TS1 for Al–As cleavage by H3PO4 in the AlAs cluster model AlCl2(H2O)-AsH2 in aqueous solution, 3 further explicit waters, etchant at 1 mol/L, a path on which the metal first binds the new group; at this point: H transfer by ωB97M-V/SMD//B3LYP-D4 -> Wiberg bond order (WBO) of the aluminum–arsenic bond to the leaving group 0.65, q_IAO(central Al) 1.03 e, charge of the departing As atom in the intrinsic atomic orbital basis -0.10 e